Compound	Space group	Functional	V/N [Å^3/atom]
AgBiOSe	P4/nmm	DFT (PBEsol)	18.5